Computed values

## MgPdS₂Cl₂ (space group No. 164)
optB86b-vdW results
formation energy: -1.16 eV/atom

## yellow TlI
a calculation of masses (PBEsol's bands fitted to HSE06's, with spin-orbit coupling) results
assured density-of-states mass of the electrons in HSE06: 0.66 mₑ